Crystal  Space group  Theory  Result
CrPt3Cu2  No. 65  r²SCAN  Fermi-level DOS projected onto Cr 3d orbitals (per eV per Cr atom) 1.02; Fermi-level DOS projected onto Pt 5d orbitals (per eV per Pt atom) 0.56; Fermi-level DOS projected onto Cu 3d orbitals (per eV per Cu atom) 0.25
SrAl  No. 166  r2SCAN+rVV10  Fermi-level DOS projected onto Sr 4d orbitals (per eV per Sr atom) 0.43; Fermi-level DOS projected onto Al 3p orbitals (per eV per Al atom) 0.24
Cr8Rh  No. 139  r²SCAN  Fermi-level DOS projected onto Cr 3d orbitals (per eV per Cr atom) 0.47; Fermi-level DOS projected onto Rh 4d orbitals (per eV per Rh atom) 1.36
Pd5Cu7  C2/m  r²SCAN  Fermi-level DOS projected onto Pd 4d orbitals (per eV per Pd atom) 0.35; Fermi-level DOS projected onto Cu 3d orbitals (per eV per Cu atom) 0.12
DyAl  No. 57  r²SCAN  Fermi-level DOS projected onto Dy 5d orbitals (per eV per Dy atom) 0.76; Fermi-level DOS projected onto Al 3p orbitals (per eV per Al atom) 0.22
Mg6NiAg2  P-62m  r²SCAN  Fermi-level DOS projected onto Ni 3d orbitals (per eV per Ni atom) 0.54; Fermi-level DOS projected onto Ag 4d orbitals (per eV per Ag atom) 0.024
Sc7Pd2TeSe  No. 44  r²SCAN  Fermi-level DOS projected onto Sc 3d orbitals (per eV per Sc atom) 1.08; Fermi-level DOS projected onto Pd 4d orbitals (per eV per Pd atom) 0.11; Fermi-level DOS projected onto Te 5s orbitals (per eV per Te atom) 0.011; Fermi-level DOS projected onto Te 5p orbitals (per eV per Te atom) 0.033; Fermi-level DOS projected onto Se 4p orbitals (per eV per Se atom) 0.042
Rb3AgHg2F9  No. 164  r²SCAN  Fermi-level DOS projected onto Ag 4d orbitals (per eV per Ag atom) 0.95; Fermi-level DOS projected onto Hg 5d orbitals (per eV per Hg atom) 0.076; Fermi-level DOS projected onto F 2p orbitals (per eV per F atom) 0.088
YRh4Ag  F-43m  r²SCAN  Fermi-level DOS projected onto Y 4d orbitals (per eV per Y atom) 0.23; Fermi-level DOS projected onto Rh 4d orbitals (per eV per Rh atom) 1.43; Fermi-level DOS projected onto Ag 4d orbitals (per eV per Ag atom) 0.077
NbMnAs  No. 62  r²SCAN  Fermi-level DOS projected onto Nb 4d orbitals (per eV per Nb atom) 0.72; Fermi-level DOS projected onto Mn 3d orbitals (per eV per Mn atom) 0.49; Fermi-level DOS projected onto As 4s orbitals (per eV per As atom) 0.013; Fermi-level DOS projected onto As 4p orbitals (per eV per As atom) 0.076
Ti2Nb3Ru  No. 194  r²SCAN  Fermi-level DOS projected onto Ti 3d orbitals (per eV per Ti atom) 0.63; Fermi-level DOS projected onto Nb 4d orbitals (per eV per Nb atom) 0.49; Fermi-level DOS projected onto Ru 4d orbitals (per eV per Ru atom) 0.19
Hf6NiBi2  No. 189  r²SCAN  Fermi-level DOS projected onto Hf 5d orbitals (per eV per Hf atom) 0.70; Fermi-level DOS projected onto Ni 3d orbitals (per eV per Ni atom) 0.42; Fermi-level DOS projected onto Bi 6s orbitals (per eV per Bi atom) 0.005; Fermi-level DOS projected onto Bi 6p orbitals (per eV per Bi atom) 0.048
MgIn6Ga  P4/mmm  r²SCAN  Fermi-level DOS projected onto In 5s orbitals (per eV per In atom) 0.11; Fermi-level DOS projected onto In 5p orbitals (per eV per In atom) 0.25; Fermi-level DOS projected onto Ga 4s orbitals (per eV per Ga atom) 0.10; Fermi-level DOS projected onto Ga 4p orbitals (per eV per Ga atom) 0.23
TiMo3N4  No. 221  r²SCAN  Fermi-level DOS projected onto Ti 3d orbitals (per eV per Ti atom) 0.65; Fermi-level DOS projected onto Mo 4d orbitals (per eV per Mo atom) 0.97; Fermi-level DOS projected onto N 2p orbitals (per eV per N atom) 0.17
Y4PS3  No. 139  r²SCAN  Fermi-level DOS projected onto Y 4d orbitals (per eV per Y atom) 0.62; Fermi-level DOS projected onto P 3p orbitals (per eV per P atom) 0.084; Fermi-level DOS projected onto S 3p orbitals (per eV per S atom) 0.064
Mg3Au4Zn4  No. 71  r²SCAN  Fermi-level DOS projected onto Au 5d orbitals (per eV per Au atom) 0.046; Fermi-level DOS projected onto Zn 3d orbitals (per eV per Zn atom) 0.005
La2Pt5Al3  No. 72  r²SCAN  Fermi-level DOS projected onto La 5d orbitals (per eV per La atom) 0.81; Fermi-level DOS projected onto La 4f orbitals (per eV per La atom) 0.089; Fermi-level DOS projected onto Pt 5d orbitals (per eV per Pt atom) 0.24; Fermi-level DOS projected onto Al 3p orbitals (per eV per Al atom) 0.49
LaScMg2Ag4  No. 166  r²SCAN  Fermi-level DOS projected onto La 5d orbitals (per eV per La atom) 1.73; Fermi-level DOS projected onto La 4f orbitals (per eV per La atom) 0.12; Fermi-level DOS projected onto Sc 3d orbitals (per eV per Sc atom) 1.71; Fermi-level DOS projected onto Ag 4d orbitals (per eV per Ag atom) 0.054
Lu4PdGa12  No. 229  r²SCAN  Fermi-level DOS projected onto Lu 5d orbitals (per eV per Lu atom) 0.17; Fermi-level DOS projected onto Lu 4f orbitals (per eV per Lu atom) 0.002; Fermi-level DOS projected onto Pd 4d orbitals (per eV per Pd atom) 0.063; Fermi-level DOS projected onto Ga 4s orbitals (per eV per Ga atom) 0.046; Fermi-level DOS projected onto Ga 4p orbitals (per eV per Ga atom) 0.10
LaYIrGe2  C2/m  r²SCAN  Fermi-level DOS projected onto La 5d orbitals (per eV per La atom) 0.61; Fermi-level DOS projected onto La 4f orbitals (per eV per La atom) 0.081; Fermi-level DOS projected onto Y 4d orbitals (per eV per Y atom) 0.45; Fermi-level DOS projected onto Ir 5d orbitals (per eV per Ir atom) 0.50; Fermi-level DOS projected onto Ge 4s orbitals (per eV per Ge atom) 0.015; Fermi-level DOS projected onto Ge 4p orbitals (per eV per Ge atom) 0.34
LaNi2In5  No. 71  r²SCAN  Fermi-level DOS projected onto La 5d orbitals (per eV per La atom) 0.53; Fermi-level DOS projected onto La 4f orbitals (per eV per La atom) 0.11; Fermi-level DOS projected onto Ni 3d orbitals (per eV per Ni atom) 0.39; Fermi-level DOS projected onto In 5s orbitals (per eV per In atom) 0.041; Fermi-level DOS projected onto In 5p orbitals (per eV per In atom) 0.21
LaSc4Mg5  P4/mmm  r²SCAN  Fermi-level DOS projected onto La 5d orbitals (per eV per La atom) 1.58; Fermi-level DOS projected onto La 4f orbitals (per eV per La atom) 0.13; Fermi-level DOS projected onto Sc 3d orbitals (per eV per Sc atom) 1.32
Pd3Pt12Cu  No. 123  r²SCAN  Fermi-level DOS projected onto Pd 4d orbitals (per eV per Pd atom) 1.60; Fermi-level DOS projected onto Pt 5d orbitals (per eV per Pt atom) 1.38; Fermi-level DOS projected onto Cu 3d orbitals (per eV per Cu atom) 0.29
Mg2Ag8Al  No. 71  r²SCAN  Fermi-level DOS projected onto Ag 4d orbitals (per eV per Ag atom) 0.035; Fermi-level DOS projected onto Al 3p orbitals (per eV per Al atom) 0.54